[r²SCAN+rVV10] N₂O/fluorinated w-ZnO(101̄0) (11.9 F nm⁻²), molecular adsorbate, areal density 0.75 nm⁻² (remark: the surface is metastable, as it has a lower form): adsorbate net charge from Bader analysis = 0.00 e, vacuum level shift upon adsorption = -0.13 eV
[r²SCAN+rVV10] HCl on the bare surface of amorphous HfO₂, molecular adsorbate, areal density 0.84 nm⁻² (remark: one small patch, and a learned potential made the glass; at best metastable, as a reacted form is lower in r2SCAN+rVV10): adsorbate net charge from Bader analysis = 0.04 e, vacuum level shift upon adsorption = -0.29 eV